With B1WC, we obtain for HfPbS₃ (R3c, rhombohedral) (biaxial ε_∥ = -0.8%, (0001) plane) a calculated direct gap E_g,dir of 2.171 eV.
Calculations on C₆Cl₂N₂S₄ (P2₁/c, monoclinic) with r2SCAN+D4 yield a calculated direct gap E_g,dir of 0.979 eV.
With evGW0@PBEsol, we obtain for zinc aluminate spinel (biaxial ε_∥ = +1.2%, (111) plane) a calculated direct gap E_g,dir of 6.620 eV.
With HSE06+D3, we obtain for PNO2F6 (C2/m) (+2% biaxial strain in the (001) plane) a calculated direct gap E_g,dir of 5.681 eV, an energy relative to the unstrained structure of -0.166 meV per atom and an average in-plane normal stress (+ tensile, − compressive) of 0.569 GPa.